{"formula": "CdZnO2 (100)", "sg": "Pna2_1", "case": "t_film = 8.8 Å", "xc": "vdW-DF-cx", "ionization potential [eV]": 5.5}
{"formula": "bismuth sesquioxide (Bi2O3)", "sg": "Pbcn", "case": "(010) slab, t_film = 10.4 Å", "xc": "r2SCAN meta-GGA", "ionization potential [eV]": 5.0}
{"formula": "Tl4InI5", "case": "slab model of the (010) surface, ~10 Å thick, outermost In replaced by Ag", "xc": "HSE06 hybrid DFT", "ionization potential [eV]": 5.4}
{"formula": "Cu2SiS3 (010)", "sg": "Fdd2", "case": "t_film = 11.0 Å", "xc": "HSE12s", "ionization potential [eV]": 6.2}
{"formula": "MgHg2Te3 (100)", "sg": "Cmc2_1", "case": "t_film = 6.9 Å", "xc": "r2SCAN meta-GGA", "ionization potential [eV]": 5.8}
{"formula": "TaOI2", "sg": "C2/m", "case": "two-dimensional (2D) nanosheet, 2-layer stack", "xc": "DFT-LDA", "ionization potential [eV]": 5.2}
{"formula": "CdSbO2F", "sg": "P2_1/m", "case": "two-dimensional (2D) nanosheet, 2-layer stack", "xc": "PBEsol+D3(BJ)", "ionization potential [eV]": 6.2}
{"formula": "Y2CS (11-20)", "sg": "P6_3/mmc", "case": "t_film = 5.5 Å", "xc": "r2SCAN meta-GGA", "ionization potential [eV]": 3.3}